Task: estimate the r2SCAN result for a (011)-oriented surface of Sn4GePI (space group Fdd2).
Answer: γ_surf 0.32 J/m^2

Task: estimate the r2SCAN result for a (112)-oriented surface of BiAc2O2 (space group Cmce).
Answer: γ_surf 0.76 J/m^2